According to PET-OMat-S (machine-learned potential), Cd₂AuAg₆Zn₃ in C2/m has an energy of formation of -0.06 eV/atom. According to PET-OMat-S (machine-learned potential), CoAl4As4Se in R3m has an energy of formation of -0.37 eV/atom. At the HSE06+D3(BJ) level, ordered SnS₁.₂₅Te₀.₇₅ in P3m1 (remark: doubtful: it includes the strain energy of another functional's geometry) shows an energy of formation of -0.29 eV/atom. At the PBEsol+D3(BJ) level, Zn₂SnGePAs₃ in P1 shows an energy of formation of -0.10 eV/atom. According to LDA, Si3GeS6Se2 in P1 (remark: doubtful: it includes the strain energy of another functional's geometry) has an energy of formation of -0.54 eV/atom. According to PBEsol+SOC, LaAlF6 in Fm-3m has an energy of formation of -3.81 eV/atom. According to r2SCAN, AuCu₃ in Pmm2 (remark: doubtful: it includes the strain energy of another functional's geometry) has an energy of formation of 0.01 eV/atom. Measurements on AuCu3 (phase not stated) find a formation enthalpy of -6.84 kcal/mol (298.15 K). According to HSE06, Mg₄IrPdGe₂ in P-6m2 has an energy of formation of -0.56 eV/atom.